First-principles data

Task: estimate the r2SCAN+U result for GeVO(PO4) [P-1].
Answer: mass per unit volume 3.90 g/cm3 and energy relative to the most stable decomposition products 45 meV atom⁻¹